{"formula": "c-boron nitride", "case": "V_B center, charge 0, spin 3/2, about Td symmetry, nucleus: B with 4 N at 1.52 to 1.58 Å, 1.52 Å from the atom with the most spin, mean of 12 alike", "xc": "PBEsol on HSE06 geometries", "remark": "the sign means little, as η is near 1", "¹¹B quadrupolar coupling constant C_Q [MHz]": -0.38}
{"formula": "4H-SiC", "sg": "P63mc", "case": "B on C's site next to interstitial H, 4H polytype, charge -1, spin 1/2, on the quasi-cubic site of C, about Cs symmetry, nucleus: B with 1 H at 1.31 Å and 4 Si at 1.93 to 1.99 Å, part of the defect, 1.31 Å from the atom with the most spin", "xc": "HSE06", "remark": "this charge is never the stable one", "¹¹B quadrupolar coupling constant C_Q [MHz]": 1.13, "asymmetry parameter η": 0.53, "net spin within the atom's Voronoi cell [electrons]": 0.082, "integrated s spin density inside the atomic PAW sphere [electrons]": 0.005, "l = 1 component of the spin population in the atom's PAW sphere [electrons]": 0.017}